First-principles data

| formula | space group | system | method | result | experiment |
|---|---|---|---|---|---|
| InMnO3 | P63/mmc | no spin | PBEsol | mean density of states in a window of roughly ±0.2 eV centred on E_F 0.891 states/eV per atom; E − E_FM (FM-initialized reference) 1116 meV per Mn atom | - |
| face-centered cubic Ru | - | - | PBE | mean density of states in a window of roughly ±0.2 eV centred on E_F 1.108 states/eV per atom; mean Fermi velocity ⟨v_F⟩ 6.664 10⁵ m/s; Hill shear modulus 190.0 GPa; Young's modulus (Voigt–Reuss–Hill average) 473.0 GPa; elastic constant C11 476.9 GPa; elastic constant C12 224.4 GPa | Ru (P63/mmc): shear modulus = 168.6 GPa, Young's modulus = 430 GPa |